Simulation summary

At the transition-state theory on r2SCAN+rVV10 level, the reaction B-O + CH3OH → B-OCH3 + H-O of one molecule with one B-O bond in B/P co-doped amorphous silica (3 B and 2 P per 14 Si, Si28B6P4O75 supercell) (at a representative 1.35 Å B–O bond, attacked B coordinated by 3 O, leaving O by 1 B and 1 Si, B–O–Si angle 149°) (remark: not checked against measurements; the glass is a bond-switching model; the attacked bond doesn't fully break; the energy may include a settling of the glass; no tunnelling or back reaction) shows a log10 of the rate in s⁻¹, normalized per bond, at the equilibrium gas loading for 1 bar and 400 °C of -5.8 and a log10 of the rate in s⁻¹, normalized per bond, at the equilibrium gas loading for 1 bar and 900 °C of -1.9.
According to r2SCAN on r2SCAN+rVV10 geometries, a surface Al atom (bonded to 3 N, and to N of the adsorbate; 0.1 Å above the adsorbate-free surface's top heavy atom; one of 3 alike) beside reacted ZrCp(NMe2)3 (split into C9H17N2Zr (on Al and N) and C2H6N (on Al)) on bare AlN(10-10) (coverage 0.59 per nm²) (remark: other products may be lower) has a ground-state QTAIM charge of Al of 2.39 e, a QTAIM charge of Al in the presence of the core hole, including the hole's charge of 2.66 e and a range of initial-state Al 2p3/2 core-level shifts among like atoms (max − min) of 0.39 eV.
At the PBEsol on r2SCAN geometries level, substitutional indium on an molybdenum site in a-Mo2C (averaged over the different sites) (remark: not checked against measurements; a learned potential made the glass) shows a substitutional formation energy referenced to bulk In and bulk Mo of 1.58 eV.
According to r2SCAN, a Ga atom (bonded to 4 O; 3.82 Å from the defect) (the lower in shift of 2 such) at interstitial H (charge -1; as a hydroxyl; nearest metals Ga at 2.6 Å, Ga at 2.7 Å, In at 2.7 Å, In at 2.8 Å and In at 3.2 Å) in amorphous oxide with a metal composition of In:Ga:Zn = 3:1:1 (remark: not checked against measurements; a learned potential made the glass; metals trap two of the electrons, and in HSE06 such forms are almost never as stable as charge +1; without the cell's charged background, about 0.2 eV higher per unit of positive charge; with the core hole its sign may differ) has an initial-state Ga 1s core-level binding energy shift relative to the Ga average in the defect-free film of 0.03 eV and an initial-state chemical shift of the Ga 1s XPS binding energy from the same atom's defect-free value of -0.17 eV.
According to G0W0@ωB97X-D3(BJ)//ωB97X-D3(BJ), gaseous iPrCpH (name: 1-isopropylcyclopentadiene) has a binding energy of occupied level 1, counted from the highest, with levels of like energy grouped of 8.2 eV, a binding energy of occupied level 2, counted from the highest, with levels of like energy grouped of 10.7 eV, a binding energy of occupied level 3, counted from the highest, with levels of like energy grouped of 11.6 eV, a binding energy of occupied level 4, counted from the highest, with levels of like energy grouped of 11.9 eV, a binding energy of occupied level 5, counted from the highest, with levels of like energy grouped of 12.4 eV and a binding energy of occupied level 6, counted from the highest, with levels of like energy grouped of 13.1 eV.
At the PBEsol on HSE06 geometries level, a W-for-Hf substitution adjacent to an Y-for-Hf substitution (WHf–YHf) in monoclinic hafnium(IV) oxide (charge -1, spin 1, about C1 symmetry, nucleus: Hf with 7 O at 2.04 to 2.23 Å, 3.4 Å from the atom with the most spin) (remark: hardly checked against measurements for such a metal; the isotropic part lacks core polarization) shows a ¹⁷⁷Hf Fermi contact hyperfine interaction of 6.39 MHz and a ¹⁷⁷Hf dipolar HFC A_dip (A∥ = A_iso + 2A_dip) of 0.17 MHz.
According to ωB97M-V/SMD//B3LYP-D4 with 12 explicit outer waters, [Sc(C2HO4)(H2O)5]²⁺ dissolved in water (pentagonal bipyramidal, singlet, ligand bound by 2 carboxyl O, protonated at carboxyl O; ligand, in any protonation state: oxalate) has a combined IAO charge of all outer-sphere H2O molecules of 0.79 e.
At the r2SCAN on HSE06 geometries level, Au on Zr's site in monoclinic ZrO2 (space group P21/c) (charge +2, spin 1/2, about C1 symmetry, nucleus: O with 1 Au at 2.01 Å and 2 Zr at 2.18 to 2.26 Å, 2.64 Å from the atom with the most spin) shows a CQ(¹⁷O) of -10.5 MHz and a Voronoi spin population of the atom of 0.051 electrons.
At the RPBE on r2SCAN+rVV10 geometries level, one Mg atom on free-standing monolayer 1H-WSe2 with two neighbouring empty Se columns (remark: the same calculation in r2SCAN+rVV10 missed its lab check) shows a binding energy at the most stable site, relative to the free atom (positive = bound) of 1.24 eV, a transition-state energy for penetration relative to the free atom of 0.49 eV, an energy of the lowest-energy site referenced to the adatom on the pristine sheet of -1.29 eV and a transition-state energy for passing through the sheet, relative to an adatom on the pristine sheet of 0.43 eV.
According to LAK with a full core hole on r2SCAN geometries, an O atom (of a hydroxyl; neighbours In at 2.24 Å (which has 6 O), In at 2.25 Å (5 O), Zn at 2.27 Å (5 O); H at 0.970 Å; 0.97 Å from the defect) at interstitial H (charge +1; as a hydroxyl; nearest metals In at 2.6 Å, In at 2.6 Å, Zn at 2.7 Å, Zn at 2.7 Å and In at 3.0 Å) in amorphous In-Ga-Zn oxide (In:Ga:Zn = 5:1:6) (1 eV broadening, energy scale calibrated to ZnO's measured peak) (remark: such values missed their lab check; a learned potential made the glass) has a X-ray absorption onset E_onset at the O K edge (0.25 Mb criterion) of 533.13 eV, an O K-edge XAS centroid (528–548 eV) of 538.99 eV, an O K-edge XAS peak position (1st of 3 peaks) of 535.1 eV, an energy of the 2nd of 3 peaks in the O K-edge XANES of 538.1 eV and an oxygen K-edge NEXAFS peak position (3rd peak out of 3) of 542.5 eV.
According to rev-vdW-DF2, SiF2I2* dissociation to SiFI2* and F* on C54-phase TiSi2(131) with mixed Si/Ti termination (indexed with a < b < c) (remark: this method missed its lab check; it probably has a faster way to split; only an estimate, as no saddle converged; a reactant or product has no intact minimum) has an ETS − E(gas-phase reactant) of -1.37 eV.
At the PBEsol on rescaled r2SCAN geometries level, a free-standing 0.87 nm thick (0001) film of TaSi2 (space group P6222) (4 atomic layers, 300 K, current along [11-20]) (remark: not checked against measurements) shows a conductance per unit width in the ballistic limit of 6.45 G₀/nm, a Sharvin conductance per unit area of 0.573 ×10¹⁵ S/m², a ballistic conductance per area normalized to the bulk value of 1.53 and a relative conductivity σ/σ_bulk (constant-τ approximation, same τ for both) of 1.30.
According to r2SCAN, a Ni-for-Si substitution (NiSi) in zircon-type hafnium(IV) silicate has a nearest-neighbor Ni-O distance (charge state -4) of 1.77 Å and a nickel displacement from the lattice site in the -4 charge state of 0.80 Å.
According to B3LYP-D4/C-PCM, the third transition state in the aqueous cleavage of the Si-Ge bond of SiH-Ge at a corner of a ten-atom cage cut from silicon and capped with H, as on a (111) face, with Si elsewhere (a cluster model of SiGe) by HF2⁻ (3 further explicit waters, etchant at 1 mol/L, associative path; at this point: H transfer) has an internuclear distance of the scissile Si–Ge bond to the leaving group of 3.797 Å and an abs(ν_imag) of 905 1/cm.
At the transition-state theory on rev-vdW-DF2//r2SCAN+rVV10 level, the reaction O-SiH2I* + H2O → O-SiH2(OH)* + HI (co-reactant's ligand exchange; following O-H* + SiH2I2 → O-SiH2I* + HI; the grafted Si is bonded to one O of the surface) on α-cristobalite SiO2(101) terminated by 4.9 non-geminal single silanol groups per nm² (lateral cell area of 1.63 nm²) (remark: r2SCAN+rVV10 missed its lab check on barriers) shows a log10 k_ads→TS (k in s⁻¹) at 300 °C of 6.6 and a log10 k_ads→TS (k in s⁻¹) at 400 °C of 7.4.
According to r2SCAN, a Ga atom (with a share of the trapped electrons; neighbours O at 1.92, 1.94 and 1.95 Å; nearest metal Zn at 2.51 Å; 1.69 Å from the defect) at an O vacancy holding one H (charge -1; as H on metal; the missing O was bonded to 1 Ga and 2 Zn; nearest metals Zn at 1.6 Å, Ga at 1.7 Å, Zn at 2.1 Å, Zn at 3.2 Å and Ga at 3.3 Å) in amorphous oxide with a metal composition of In:Ga:Zn = 1:1:2 (remark: not checked against measurements; a learned potential made the glass; it may ionize in a larger cell; metals trap two of the electrons, and in HSE06 such forms are almost never as stable as charge +1; without the cell's charged background, about 0.2 eV higher per unit of positive charge; with the core hole its sign may differ) has an initial-state Ga 1s core-level binding energy shift relative to the Ga average in the defect-free film of -0.27 eV and an initial-state chemical shift of the Ga 1s XPS binding energy from the same atom's defect-free value of -0.17 eV.
At the optB88-vdW on rev-vdW-DF2 geometries level, an ordered monolayer of the thiol C6H6S (R-SH → RS* + ½ H2, R = phenyl) on pristine TiC(100) (packing density 4.29 molecules/nm², 2 per supercell) (remark: not checked against measurements; noisy by about 0.05 eV) shows a φ (uncoated substrate) of 4.69 eV.
According to rev-vdW-DF2, the Ta_W defect in freestanding single-layer 2H-WS2 at +4% biaxial strain (remark: a lower bound, as the guest's own compounds aren't counted; not checked against measurements) has a formation energy of the neutral defect, W-rich, relative to body-centred cubic Ta of -1.02 eV and a formation energy of the neutral defect, S-rich, relative to body-centred cubic Ta of -3.36 eV.
At the r2SCAN + T-matrix and Boltzmann transport level, a Ni-for-In substitution (NiIn) in bixbyite diindium trioxide (space group Ia-3) (S6-symmetric In site, charge -1, 2 unpaired electrons, free-carrier scattering excluded, 1×10²⁰ defects cm⁻³, 300 K, RTA) (remark: this method missed its lab check on dopants that give free carriers; the defect's scattering is probably a little low; leaves out scattering by the defect's spin or reorientation) shows a frequency below which phonons carry 50% of the heat of 1.5 THz and a phonon MFP at 50% thermal conductivity accumulation of 120 nm.
According to transition-state theory on ωB97M-V//r2SCAN+rVV10, the etch step (*N)2(*NH)SiF + HF(g) → (*N)2SiF2···*NH2 (HF adding across the Si-N back bond (to *NH), with a neighbouring group of the surface as the proton's relay) on β-Si3N4(0001) with 6.0 NH2 and 6.0 NH per nm² (1.50 nm² cell) (remark: r2SCAN+rVV10 missed its lab check on barriers; a higher saddle may lie on the way; other bonds change too) has a lg(r/s⁻¹) per free surface site at 250 °C, starting from the gas at a pressure of 1 Torr of -5.9, a lg(r/s⁻¹) per free surface site at 600 °C, starting from the gas at a pressure of 1 Torr of -2.8, a log10 k_ads→TS (s⁻¹) at 25 °C, adsorbed state as reactant of -12.2, a log10 k_ads→TS (s⁻¹) at 250 °C, adsorbed state as reactant of -1.9 and a log10 k_ads→TS (s⁻¹) at 600 °C, adsorbed state as reactant of 3.6.
According to LAK on r2SCAN geometries, an O atom (bonded to 2 In and 2 Ga; 3.41 Å from the defect) at interstitial H (charge -1; as H on metal; nearest metals Zn at 1.7 Å, Zn at 1.8 Å, Ga at 3.1 Å, Zn at 3.1 Å and Ga at 3.2 Å) in amorphous oxide with a metal composition of In:Ga:Zn = 3:2:1 (remark: such values missed their lab check; a learned potential made the glass; usually not the lowest form at this charge) has a nuclear quadrupole coupling constant C_Q of ¹⁷O of 3.32 MHz.
At the r2SCAN+rVV10 level, a single platinum adatom at a close-packed step of Rh(100) (remark: this method missed its lab check on barriers; the program warned about an electronic state; the slab's magnetism may be an artefact) shows a migration barrier on the upper terrace, by hopping of 1.046 eV, an Ed for hopping along the lower side of the step edge of 0.675 eV, a barrier for adatom descent by rolling over the step edge, from the upper-edge site of 1.287 eV, an Ehrlich–Schwoebel barrier for hopping (step-descent saddle energy minus terrace saddle energy) of 0.300 eV, an activation energy for step descent via the exchange mechanism, starting at the upper edge of 1.150 eV and an Ehrlich-Schwoebel (ES) barrier, exchange mechanism, as descent saddle minus terrace saddle of 0.163 eV.
At the r2SCAN+rVV10 level, OH on anatase TiO2(001) after fluorination, bearing 4.7 terminal F per square nanometre (molecularly adsorbed at 0.78 per nm²) (remark: the real surface's reconstruction is left out) shows a surface distortion energy of 2.25 eV, an adsorbate distortion energy of 0.00 eV, an interaction energy of the strained adsorbate and surface in the distortion/interaction analysis of -3.31 eV, a non-local dispersion part of the adsorption energy of -0.16 eV, a ΔZPE_ads of 0.13 eV and a largest harmonic wavenumber of the adsorbed species of 3706 1/cm.
At the LAK on r2SCAN geometries level, Se-doped cubic BN (F-43m) with 3.12% of the N sites substituted (2.7×10²¹ cm⁻³) (regularly spaced neutral dopants, constrained to the pristine r2SCAN cell, no SO coupling) (remark: not checked against measurements) shows a number of free electrons per dopant atom of 1.